{"formula": "substrate-free Hf0.5Zr0.5O2 film with a thickness of 6 cation layers, cut parallel to the (100) plane of the polar Pca21 crystal", "case": "polar axis c, Hf and Zr in alternate planes, 1×2 cell, bare, doped with 1 Ce for Hf per 51 Å² cell, dopants in the second cation layer at the face with the lower vacuum level before doping", "xc": "r2SCAN+rVV10", "remark": "not checked against measurements", "mean effective coordination number of Ce": 6.7, "mean bond length of Ce [Å]": 2.265, "mean Bader charge of Ce [e]": 2.39, "mean change in the bond vectors far from the dopants [Å]": 0.01}